DFT results

GGA-PBE run on ordered BaZr0.5Ti0.5O3 in Fm-3m, No. 225 finished: atomic volume = 14.0 Å³ per atom
GGA-PBE run on Pb2GaSbO6 in P4/mmm, -1% biaxial strain in the (100) plane finished: E_strain = 2.518 meV per atom, mean in-plane normal stress in the tension-positive convention = -2.885 GPa